formula	space group	functional	real part ε1 of the complex permittivity for 633 nm light	absorptive part ε2 of the complex permittivity for 633 nm light
YMnRh₂	Fm3̄m	r2SCAN	-4.0	19
Sc₂In₃	Fdd2	r2SCAN	-1.3	17